First-principles data

DFT-r2SCAN gives the ZrPt3/4H-SiC (000-1) interface an interface energy of 1.27 J/m2.